## Ga1 Mg1 Ni1 Sr1(11-20) surface (space group R3m, rhombohedral), 8.5-Å-thick slab
r²SCAN results
nearest-neighbor distance averaged over all atoms: 2.602 Å
slab thickness between the outermost nuclei: 6.779 Å
shortest interatomic distance: 2.341 Å

## RuPdGa2, (110) film, about 9 Å thick, with In for the outermost Ga
GGA-PBEsol results
nearest-neighbor distance averaged over all atoms: 2.562 Å
z_max − z_min of the atomic positions: 7.354 Å
distance from a substituent to the closest unsubstituted atom of the slab: 2.667 Å